Calculated properties

Calculations on the N_i-O_Ir defect pair (O off-center) in Ir (iridium) in #225 (108-site supercell, N–O distance 2.36 Å, no shared host neighbors, N coordinated by 3 Ir and O by 3 Ir) with r2SCAN meta-GGA yield an O off-site displacement of 1.23 Å.